Computed values

Within r²SCAN+rVV10, a hcp Os(10-11)/6H SiC(10-10) stack (remark: this method failed a lab check: work of separation) is found to have an ideal work of separation of 4.22 J/m^2.
Within r²SCAN+rVV10, P42/mnm TiO2(110) on P63mc CdS(11-20) is found to have an ideal work of separation of 0.277 J/m^2, a shortest nearest-neighbor distance across the interface of 2.43 Å and an interface dipole barrier of -0.527 eV.
a cubic NaBr(100)/rhombohedral CuRhO<sub>2</sub>(01-12) stack was studied in r²SCAN+rVV10, where its ideal work of separation equals 0.644 J/m^2, its shortest nearest-neighbor distance across the interface equals 2.48 Å and its interface dipole barrier equals -1.14 eV.
Within r²SCAN+rVV10, a tetragonal HfO<sub>2</sub>(001)/cubic Si(100) stack is found to have an ideal work of separation of 1.22 J/m^2, a shortest nearest-neighbor distance across the interface of 1.73 Å and an interface dipole barrier of -0.574 eV.
Within r²SCAN+rVV10, P63/mmc Mg(0001) on P63/mmc BN(0001) (remark: this method failed a lab check: work of separation) is found to have an ideal work of separation of 0.245 J/m^2.
a tetragonal Y<sub>2</sub>BiO<sub>2</sub>(103)/cubic HfN(100) stack was studied in r²SCAN+rVV10, where its ideal work of separation equals 1.64 J/m^2, its shortest nearest-neighbor distance across the interface equals 2.07 Å and its contact potential difference V<sub>CPD</sub> equals 1.66 eV.
Within r²SCAN+rVV10, a fcc Al(111)/β-Ta<sub>2</sub>N(0001) stack, fit 4 is found to have an ideal work of separation of 4.29 J/m^2, a shortest nearest-neighbor distance across the interface of 2.65 Å and a contact potential difference V<sub>CPD</sub> of -0.700 eV.
Within r²SCAN+rVV10, an orthorhombic ZnGeN<sub>2</sub>(100)/monoclinic HfO<sub>2</sub>(10-1) stack is found to have an ideal work of separation of 2.16 J/m^2, a shortest nearest-neighbor distance across the interface of 1.77 Å and an interface dipole barrier of -0.0656 eV.
Within r²SCAN+rVV10, a cubic GeTe(100)/cubic PtP<sub>2</sub>(100) stack is found to have an ideal work of separation of 1.67 J/m^2, a shortest nearest-neighbor distance across the interface of 2.42 Å and an interface dipole barrier of -1.02 eV.
a hexagonal NbN(10-10)/hexagonal WB<sub>2</sub>(10-12) stack was studied in r²SCAN+rVV10, where its ideal work of separation equals 2.74 J/m^2, its shortest nearest-neighbor distance across the interface equals 1.61 Å and its contact potential difference V<sub>CPD</sub> equals 0.681 eV.
Within r²SCAN+rVV10, a cubic AgCl(100)/cubic LaAlO<sub>3</sub>(100) stack is found to have an ideal work of separation of 1.05 J/m^2, a shortest nearest-neighbor distance across the interface of 2.47 Å and an interface dipole barrier of 0.446 eV.
the Cr(110)/Mo-terminated MoC(0001) (tungsten carbide structure) interface was studied in r²SCAN+rVV10, where its ideal work of separation equals 4.61 J/m^2, its work of adhesion (capped at twice the metal surface energy) equals 4.61 J/m^2, its contact angle (CA) equals 62.0 degrees and its film–substrate separation equals 2.33 Å.
Pnma CaTiO3(100) on Cmc21 Si2N2O(110) was studied in r²SCAN+rVV10, where its ideal work of separation equals 1.56 J/m^2, its shortest nearest-neighbor distance across the interface equals 1.67 Å and its interface dipole barrier equals -1.12 eV.
Within r²SCAN+rVV10, a hexagonal GaN(11-20)/α-CdP<sub>2</sub>(100) stack is found to have an ideal work of separation of 0.982 J/m^2, a shortest nearest-neighbor distance across the interface of 2.35 Å and an interface dipole barrier of 0.501 eV.
Within r²SCAN+rVV10, a cubic RbCl(100)/cubic CsPbF<sub>3</sub>(100) stack is found to have an ideal work of separation of 0.419 J/m^2, a shortest nearest-neighbor distance across the interface of 2.79 Å and an interface dipole barrier of 0.880 eV.
a delafossite PtCoO<sub>2</sub>(0001)/trigonal Ti<sub>2</sub>O(0001) stack, fit 3 was studied in r²SCAN+rVV10, where its ideal work of separation equals 8.50 J/m^2, its shortest nearest-neighbor distance across the interface equals 2.58 Å and its contact potential difference V<sub>CPD</sub> equals 0.143 eV.